r²SCAN predicts that orthorhombic N1 O1 Sb1 in I2_12_12_1 (-1.5% uniaxial strain along [001]) has a computed band gap of 1.59 eV. GGA-PBEsol predicts that orthorhombic Se1 Ti1 in Pnma (-3.6% biaxial strain in the (001) plane) has a computed band gap of 0.00 eV.